Computed values

* elementary step Mo(NH)Br4* → Mo(NH)Br3* + Br* on β-Mo2N(001) (Mo/N termination): rev-vdW-DF2 Mo-Br distance in the transition state (breaking bond) 3.29 Å, magnitude of the transition state's imaginary frequency (rigid slab) 38 cm-1, net Bader charge on the adsorbate in the transition state -1.37 e, zero-point correction to the forward barrier -0.01 eV